We ran r2SCAN with HSE06 band edges on O vacancy in MgSO4 [Pnma] (site 8d at 0.12 0.07 0.34) (remark: further charges may be stable) and found that its zero phonon line (electron capture at charge +2) is 5.76 eV, its relaxation energy (electron capture at charge +2) is 4.48 eV, its mean phonon energy (electron capture at charge +2) is 39 meV, its lower bound on the Huang Rhys factor (electron capture at charge +2) is 114.9, its classical barrier to nonradiative capture (electron capture at charge +2) is 0.09 eV and its emission peak if radiative (electron capture at charge +2) is 1.28 eV. We ran r2SCAN with HSE06 band edges on interstitial H in ZnWO4 [P2/c] (remark: further charges may be stable) and found that its zero phonon line (hole capture at charge 0) is 3.92 eV, its relaxation energy (hole capture at charge 0) is 0.82 eV, its mean phonon energy (hole capture at charge 0) is 81 meV, its lower bound on the Huang Rhys factor (hole capture at charge 0) is 10.1, its classical barrier to nonradiative capture (hole capture at charge 0) is 2.92 eV and its emission peak if radiative (hole capture at charge 0) is 3.10 eV. When Ce on Y's site in Y4GeO8 [Pnma] (site 4c at 0.02 0.25 0.03) is calculated with r2SCAN with HSE06 band edges, the zero phonon line (hole capture at charge 0) is 3.43 eV, the relaxation energy (hole capture at charge 0) is 0.94 eV, the mean phonon energy (hole capture at charge 0) is 65 meV, the lower bound on the Huang Rhys factor (hole capture at charge 0) is 14.4, the classical barrier to nonradiative capture (hole capture at charge 0) is 1.65 eV and the emission peak if radiative (hole capture at charge 0) is 2.49 eV. When an O monovacancy in LiVO₅Te [P2₁2₁2₁] (site 4a at 0.18 0.68 0.08) is calculated with r2SCAN with HSE06 band edges (remark: further charges may be stable), the zero phonon line (hole capture at charge +1) is 2.27 eV, the relaxation energy (hole capture at charge +1) is 0.80 eV, the mean phonon energy (hole capture at charge +1) is 78 meV, the lower bound on the Huang Rhys factor (hole capture at charge +1) is 10.3, the classical barrier to nonradiative capture (hole capture at charge +1) is 0.67 eV and the emission peak if radiative (hole capture at charge +1) is 1.47 eV.